Calculated properties

W3Nb on amorphous Al2O3
functional: DFT-r2SCAN
remark: a learned potential made the glass; this method failed a lab check: effective work function on HfO₂
effective work function: 4.09 eV

Ti₅Si₄(100) [P4₁2₁2] grown on RuSb₂(010) [Pnnm], coincidence cell 3
functional: r2SCAN+rVV10
remark: this method failed a lab check: work of separation
work of separation W_sep: 2.71 J m-2

Li₃TaO₄(001) [C2/c] grown on SrZrO₃(100) [Pm3̄m]
functional: r2SCAN+rVV10
work of separation W_sep: 2.26 J m-2
shortest nearest-neighbor distance across the interface: 1.99 Å
potential step due to the interface dipole: 0.929 eV

Na₃OCl(100) [Pm3̄m] grown on BaZnF₄(010) [Cmc2₁]
functional: r2SCAN+rVV10
work of separation W_sep: 0.882 J m-2
shortest nearest-neighbor distance across the interface: 2.17 Å
potential step due to the interface dipole: -1.29 eV

AlGaAs₂(112) [P4̄m2] [zincblende (110)]/Si(110) [Fd3̄m], coincidence cell 3
functional: r2SCAN+rVV10 with HSE06 band edges
valence band offset ΔE_v (positive if lower in the substrate): -0.146 eV
conduction band offset ΔE_c (positive if lower in the substrate): 0.489 eV

Re(0001)/Mo₂C(101) (ζ-Fe2N type) interface
functional: r2SCAN+rVV10
work of separation W_sep: 4.52 J m-2
W_adh (upper limit 2 × metal surface energy): 4.52 J m-2
contact angle: 65.8 °
film–substrate separation: 1.94 Å

a-Al₂O₃/Tc₃Ti interface
functional: DFT-r2SCAN
remark: a learned potential made the glass
Φ_m of the separated electrode: 3.92 eV
ideal work of separation with unrelaxed surfaces: 2.75 J m-2

a-SiO₂/MoNi interface
functional: DFT-r2SCAN
remark: a learned potential made the glass
effective work function: 4.23 eV
Φ_m of the separated electrode: 4.38 eV
ideal work of separation with unrelaxed surfaces: 1.05 J m-2